First-principles data

Cu(111) with adsorbed CH<sub>3</sub>NC(CH<sub>3</sub>)NCHO was studied in RPBE//rev-vdW-DF2 (remark: the same calculation in rev-vdW-DF2 missed its lab check), where its energy of formation from CH<sub>4</sub>(g), NH<sub>3</sub>(g), H<sub>2</sub>O(g) and H<sub>2</sub>(g) equals 6.55 eV. SiH3SiHSiH3 adsorbed on Si-terminated C54-TiSi2(111) precovered with 8.8 Si per nm² (1.36 nm² cell) was studied in RPBE//rev-vdW-DF2 (remark: the same calculation in rev-vdW-DF2 missed its lab check on clean surfaces), where its formation energy with SiH<sub>4</sub>(g) and H<sub>2</sub>(g) as reference states equals 0.03 eV and its change in adsorption energy relative to the clean surface (positive = weaker binding) equals -0.23 eV. Al(CH3)3Cl adsorbed on W(110) was studied in optB88-vdW//rev-vdW-DF2 (remark: the same calculation in rev-vdW-DF2 missed its lab check; a bond is so stretched that an adsorbate may be little more than its pieces; some starts fell apart, so it may be short-lived), where its reaction energy to form it from solid aluminum and gaseous CH<sub>4</sub>, HCl and H<sub>2</sub> equals -1.98 eV. Within r²SCAN+rVV10//rev-vdW-DF2, the SiCl<sub>3</sub>–ScSi(010) adsorption system (scandium/silicon surface termination, Miller indices in the c < a < b setting) (remark: the same calculation in rev-vdW-DF2 missed its lab check; the program warned about an electronic state; some starts fell apart, so it may be short-lived) is found to have a ΔE<sub>f</sub> (vs. HCl(g), SiH<sub>4</sub>(g), H<sub>2</sub>(g)) of -4.73 eV. CH2CHCH adsorbed on Mo(110) was studied in RPBE//rev-vdW-DF2 (remark: the same calculation in rev-vdW-DF2 missed its lab check), where its formation energy with CH<sub>4</sub>(g) and H<sub>2</sub>(g) as reference states equals 2.65 eV. Rh(111) with adsorbed CH<sub>3</sub>N(CH<sub>2</sub>)NH<sub>2</sub> was studied in r²SCAN+rVV10//rev-vdW-DF2 (remark: the same calculation in rev-vdW-DF2 missed its lab check; the slab's lower magnetic state isn't used), where its ΔE<sub>f</sub> (vs. CH<sub>4</sub>(g), NH<sub>3</sub>(g), H<sub>2</sub>(g)) equals 2.05 eV. Within HSE, V_OH defect (one H inside an O vacancy) in a-In-Ga-Zn-O with In:Ga:Zn = 5:1:6 (mean over 3 sites with 1 In + 1 Ga + 1 Zn around the site, Fermi level at the conduction band minimum, against ½O2 and ½H2) (remark: a learned potential made the glass; not checked against measurements; some of its traps are shallow in r2SCAN, and may ionise in a larger cell) is found to have a formation energy in charge state -1 of 4.37 eV. a molecule of N<sub>2</sub> occupying an interstice in an amorphous oxide of In and Zn in the atomic ratio 2:1 (at the edge of a void, where it stays intact as N<sub>2</sub> at net charge 0, neither N attached to a metal, electron chemical potential at the CBM, N<sub>2</sub> gas reservoir) was studied in HSE (remark: a learned potential made the glass; not checked against measurements; without dispersion; one site in one model), where its formation energy in charge state 0 equals 1.43 eV. cyclo-C(CHC)CHCHCHCHCH adsorbed on Ru(10-11) was studied in optB88-vdW//rev-vdW-DF2 (remark: the same calculation in rev-vdW-DF2 missed its lab check), where its formation energy with CH<sub>4</sub>(g) and H<sub>2</sub>(g) as reference states equals 5.81 eV. CH<sub>3</sub>NC on the Si-terminated (110) surface of Mo<sub>5</sub>Si<sub>3</sub> was studied in r²SCAN+rVV10//rev-vdW-DF2 (remark: the same calculation in rev-vdW-DF2 missed its lab check), where its ΔE<sub>f</sub> (vs. CH<sub>4</sub>(g), NH<sub>3</sub>(g), H<sub>2</sub>(g)) equals 2.78 eV. Mo((CH3)3CNH)((CH3)3CN)(NH2) adsorbed on Mo/N-terminated β-Mo2N(001) was studied in RPBE//rev-vdW-DF2 (remark: the same calculation in rev-vdW-DF2 missed its lab check; the program warned about an electronic state), where its reaction energy to form it from solid molybdenum and gaseous CH<sub>4</sub>, NH<sub>3</sub> and H<sub>2</sub> equals 6.70 eV. Within r²SCAN, N on O's site in amorphous In-Ga-Zn oxide (In:Ga:Zn = 4:2:3) (at an O site originally bonded to In at 2.07 Å, In at 2.10 Å, In at 2.17 Å, Fermi level at the conduction band minimum, against ½N2 and ½O2) (remark: a learned potential made the glass; not checked against measurements, and a related check on crystals missed; a single hole may be bound too weakly; one site in one model) is found to have a formation energy in charge state 0 of 4.64 eV.